Computed values

compound, case, functional, remark, result
clean Ta(110), "surface Ta atom (bonded to 10 Ta, and to N of the adsorbate; 0.3 Å above the adsorbate-free surface's top heavy atom; one of 4 alike) beside the adsorbed product of the step Hf(NMe2)4 → Hf(NMe2)3* + NMe2*, areal coverage of 0.81 per square nanometer", r²SCAN ΔSCF on r²SCAN+rVV10 geometries, "its lab check passed, but had no case like this; the product may have lower forms", "E_B(Ta 4f7/2) (E_F = 0, calibrated to one experimental line) 22.16 eV; E_B(Ta 4f7/2) − E_B(substrate Ta 4f7/2) 0.60 eV; initial-state contribution to the substrate-referenced tantalum 4f7/2 binding-energy shift 0.66 eV; core-hole screening contribution to the Ta 4f7/2 BE shift relative to the substrate signal -0.06 eV"
clean c-TaN(100) with a distorted structure, "surface Ta atom (bonded to 5 N, and to I of the adsorbate; 0.6 Å below the adsorbate-free surface's top heavy atom; one of 2 alike) beside intact adsorbed SiH2I2, areal coverage of 0.65 per square nanometer", RPBE ΔSCF on r²SCAN+rVV10 geometries, "its lab check passed, but had no case like this; the thin slab distorts; the surface is metastable, as it has a lower form; the slab is probably too thin, so it may be 0.4 eV off; its calibration, in a metal, may not carry over; at best metastable, as a reacted form is lower", "E_B(Ta 4f7/2) (E_F = 0, calibrated to one experimental line) 23.74 eV"